Simulation summary

DFT-r2SCAN gives zinc at the silicon position in CoSi (space group P2₁3) (remark: not checked against measurements) a formation energy relative to that of Zn's most stable site (extreme Co-rich limit, where a native defect costs no energy) of 0.00 eV, a formation energy relative to that of Zn's most stable site (extreme Si-rich limit, where a native defect costs no energy) of 0.58 eV and a formation energy relative to that of Zn's most stable site (chemical potentials midway between their two extremes) of 0.00 eV. RPBE predicts that Zn on Si's site in CoSi2 (space group Fm-3m) (remark: not checked against measurements) has a formation energy relative to that of Zn's most stable site (extreme Co-rich limit, where a native defect costs no energy) of 0.00 eV, a formation energy relative to that of Zn's most stable site (extreme Si-rich limit, where a native defect costs no energy) of 0.75 eV and a formation energy relative to that of Zn's most stable site (chemical potentials midway between their two extremes) of 0.07 eV. DFT-r2SCAN gives Zn on Mo's site in MoSi2 (space group I4/mmm) (remark: not checked against measurements) a formation energy relative to that of Zn's most stable site (extreme Mo-rich limit, where a native defect costs no energy) of 6.82 eV, a formation energy relative to that of Zn's most stable site (extreme Si-rich limit, where a native defect costs no energy) of 0.00 eV and a formation energy relative to that of Zn's most stable site (chemical potentials midway between their two extremes) of 2.39 eV. DFT-PBEsol predicts that zinc at the silicon position in TiSi₂ (space group Fddd) (a < b < c) (remark: not checked against measurements) has a formation energy relative to that of Zn's most stable site (extreme Ti-rich limit, where a native defect costs no energy) of 0.00 eV, a formation energy relative to that of Zn's most stable site (extreme Si-rich limit, where a native defect costs no energy) of 2.01 eV and a formation energy relative to that of Zn's most stable site (chemical potentials midway between their two extremes) of 0.00 eV. DFT-PBEsol predicts that zinc at the aluminum position in AlRu (space group Pm-3m) (remark: not checked against measurements) has a formation energy relative to that of Zn's most stable site (extreme Ru-rich limit, where a native defect costs no energy) of 0.00 eV, a formation energy relative to that of Zn's most stable site (extreme Al-rich limit, where a native defect costs no energy) of 1.37 eV and a formation energy relative to that of Zn's most stable site (chemical potentials midway between their two extremes) of 0.23 eV. DFT-PBEsol predicts that zinc at the aluminum position in AlNi (space group Pm-3m) (remark: not checked against measurements) has a formation energy relative to that of Zn's most stable site (extreme Ni-rich limit, where a native defect costs no energy) of 0.00 eV, a formation energy relative to that of Zn's most stable site (extreme Al-rich limit, where a native defect costs no energy) of 0.27 eV and a formation energy relative to that of Zn's most stable site (chemical potentials midway between their two extremes) of 0.00 eV.